Simulation summary

Se [C2/m], under 8 GPa | PET-OMat-S+D3(BJ) (machine-learned potential) (remark: doubtful) | ΔH relative to R-3m 28.99 meV/atom